First-principles data

At the GGA-PBE level, beta-Si3N4 shows a CBM effective mass of 0.50 m0. Experimentally, Si3N4 (amorphous) has an electron mass of 0.5 m_e (film, approximate value).
According to GGA-PBEsol, zincblende Si0.5Ge0.5 has a CBM effective mass of 0.27 m0.
At the GLLB-SC level, ordered Cd0.5Hg0.5S in #8 (-1% uniaxial strain along [100]) shows a CBM effective mass of 0.10 m0.
According to r²SCAN, In2Ga2SeTe3 in #42 (+3% biaxial strain in the (100) plane, other dimensions held) has a CBM effective mass of 0.22 m0.
At the r2SCAN+rVV10 level, Cd2HgZnTe4 in #156 shows a CBM effective mass of 0.06 m0.
At the GGA-PBE level, K2TaNbO6 in #160 (at 6 GPa) shows a CBM effective mass of 0.38 m0.
At the GGA-PBEsol level, Sn2GeSi3N8 in #6 (+1% biaxial strain in the (001) plane, other dimensions held) shows a CBM effective mass of 0.32 m0.
At the GGA-PBE level, K2SeBr6 in #225 (-1% uniaxial strain along [111]) (remark: doubtful) shows a CBM effective mass of 0.38 m0.
According to r2SCAN+rVV10, ScPb2SbO6 in #123 (+3.6% biaxial strain in the (100) plane, other dimensions held) has a CBM effective mass of 0.32 m0.
According to PBE+D3(BJ), Mo2Se3Te in P3m1 (+2.4% biaxial strain in the (0001) plane) has a CBM effective mass of 0.68 m0.
At the LDA level, Rb4SnS4 in P-43m shows a CBM effective mass of 0.44 m0.
At the r²SCAN level, Sn2SiGeO8 in #47 (+0.5% uniaxial strain along [100]) shows a CBM effective mass of 0.25 m0.